{"formula": "AuIn4", "sg": "I41/a", "xc": "PBEsol", "DOS near EF (about ±0.2 eV) [states/eV per atom]": 0.409}
{"formula": "CoBiO3", "sg": "Pm-3m", "xc": "AM05", "DOS near EF (about ±0.2 eV) [states/eV per atom]": 0.784, "spin polarisation near the Fermi level [%]": -78.58, "maximum local spin moment [μ_B]": 1.310, "experiment": "CoBiO3 (tetragonal, P4mm): ordered moment = 2.93 μB (for Co, 300 K)"}
{"formula": "Co4CuAg", "sg": "P4/mmm", "xc": "LDA", "DOS near EF (about ±0.2 eV) [states/eV per atom]": 1.004, "spin polarisation near the Fermi level [%]": -64.10, "maximum local spin moment [μ_B]": 1.589}
{"formula": "Ba2FePbO6", "sg": "Fm-3m", "xc": "LDA+SOC", "remark": "not the ground state", "DOS near EF (about ±0.2 eV) [states/eV per atom]": 0.246, "maximum local spin moment [μ_B]": 2.533, "maximum absolute m_orb over all atomic sites [μ_B]": 0.020}
{"formula": "In3AlN3Sb", "sg": "Pm", "case": "in the Ga3AlN3Sb lattice", "xc": "r2SCAN", "DOS near EF (about ±0.2 eV) [states/eV per atom]": 0.208}
{"formula": "Ni2TlSe2", "sg": "I4/mmm", "xc": "r2SCAN", "DOS near EF (about ±0.2 eV) [states/eV per atom]": 0.931}
{"formula": "Sr4Al5La", "sg": "P4/mmm", "xc": "r2SCAN", "DOS near EF (about ±0.2 eV) [states/eV per atom]": 0.523}
{"formula": "KCaNb2O6", "sg": "Cmmm", "case": "shear strain of +1.5% between the [010] and [001] directions", "xc": "BEEF-vdW", "DOS near EF (about ±0.2 eV) [states/eV per atom]": 0.189}